First-principles data

[HSE06 with spin–orbit coupling] TaSb₂ in C2/m, no. 12, free carriers (electrons): Seebeck coefficient at 900 K (doping 1e+18 per cm³) = -36 μV/K, Seebeck coefficient at 900 K (doping 1e+19 per cm³) = -37 μV/K, Seebeck coefficient at 900 K (doping 1e+20 per cm³) = -49 μV/K, Seebeck coefficient at 900 K (doping 1e+21 per cm³) = -63 μV/K